Calculated properties

Calculations on gaseous RhCp(CO)(SMe2) (name: carbonyl(cyclopentadienyl)(dimethyl sulfide)rhodium) with binary-encounter-Bethe (BEB) theory on G0W0 levels//ωB97X-D3(BJ) (remark: not checked against measurements) yield a total electron-impact ionization cross section at 8 eV of 0.469 Å², a total electron-impact ionization cross section at 10 eV of 1.94 Å², a total electron-impact ionization cross section at 12 eV of 3.89 Å², a total electron-impact ionization cross section at 15 eV of 7.42 Å², a total electron-impact ionization cross section at 20 eV of 14.5 Å² and a total electron-impact ionization cross section at 30 eV of 24.4 Å². Calculations on gaseous P(NMe2)3 (name: tris(dimethylamino)phosphine) with binary-encounter-Bethe (BEB) theory on G0W0 levels//ωB97X-D3(BJ) (remark: not checked against measurements) yield a total electron-impact ionization cross section at 8 eV of 0.0456 Å², a total electron-impact ionization cross section at 10 eV of 0.959 Å², a total electron-impact ionization cross section at 12 eV of 2.22 Å², a total electron-impact ionization cross section at 15 eV of 4.98 Å², a total electron-impact ionization cross section at 20 eV of 11.5 Å² and a total electron-impact ionization cross section at 30 eV of 20.9 Å². Calculations on gaseous Te(NH2)(OtBu) (name: amido(tert-butoxo)tellurium) with binary-encounter-Bethe (BEB) theory on G0W0 levels//ωB97X-D3(BJ) (remark: not checked against measurements) yield a total electron-impact ionization cross section at 8 eV of 0.0295 Å², a total electron-impact ionization cross section at 10 eV of 0.685 Å², a total electron-impact ionization cross section at 12 eV of 1.70 Å², a total electron-impact ionization cross section at 15 eV of 4.04 Å², a total electron-impact ionization cross section at 20 eV of 8.77 Å² and a total electron-impact ionization cross section at 30 eV of 15.5 Å². With binary-encounter-Bethe (BEB) theory on Hartree-Fock orbitals with an ωB97M-V threshold, we obtain for gaseous HfCl (name: hafnium monochloride) (remark: not checked against measurements; its ionization threshold is unsure) a total electron-impact ionization cross section at 8 eV of 0.393 Å², a total electron-impact ionization cross section at 10 eV of 1.57 Å², a total electron-impact ionization cross section at 12 eV of 2.54 Å² and a total electron-impact ionization cross section at 15 eV of 4.07 Å².